First-principles data

- Ge₂O₇Pr₂ (space group Fd-3m, cubic): DD-r²SCANH (remark: 4f levels left out) calculated bandgap 5.09 eV
- Cu₂GaPd₅ (space group Pbam, orthorhombic), (201) surface plane, slab: large: RPBE RPBE adsorption energy of H -0.33 eV, RPBE adsorption energy of S -0.98 eV, hydrogen adsorption energy minus sulfur adsorption energy calculated with the RPBE functional 0.66 eV
- Si₇Tc₄Ti₄ (space group I4/mmm, tetragonal): r2SCAN ΔEf -0.59 eV/atom
- AuBe5-type Ni₅U: r2SCAN B0 189 GPa
- trigonal platinum dibismuthide (space group P31m, trigonal): r²SCAN+rVV10 ΔEf -0.22 eV/atom
- Mg3WN4 (space group P2/c): HSE06 calculated bandgap 2.51 eV
- NiO₇S₂ (space group P2₁, monoclinic): r²SCAN+U ΔEf -1.45 eV/atom
- AlMn₃Pt₄ (space group P4/mmm, tetragonal): r2SCAN magnetic moment per atom 0.56 μ_B/atom
- InLu₄Te₃ (space group P2/c, monoclinic): PBEsol magnetic moment per atom 0.00 μ_B/atom
- HO₃Te (space group Pna2₁, orthorhombic): r²SCAN+D4 magnetic moment per atom 0.00 μ_B/atom
- S₉Sc₂Zr₃ (space group R-3m, rhombohedral): DD-r²SCANH with spin-orbit coupling energy by which the lowest direct gap exceeds the band gap with the DD-r2SCANH functional 0.13 eV
- Cu₃Mg₂O₆Sb (space group C2/m, monoclinic), elements: metals: HSE06 lowest E_f (antisite pair) 2.89 eV
- BiF₃In₂O₃ (space group P2₁/c, monoclinic): r2SCAN ΔEf -2.16 eV/atom
- Pt2BiSb3 (space group R-3): r2SCAN ΔEf -0.45 eV/atom
- AlCuF₆ (space group P2₁/c, monoclinic), (011) surface plane: HSE06, as a correction to r²SCAN+rVV10 ionization energy (HSE06) 12.88 eV
- CsAg2I3 (space group Cmcm): r2SCAN hydrogenic donor ionization energy ED 55.9 meV, donor Bohr radius 13.5 Å, effective static dielectric constant seen by a point charge 10.7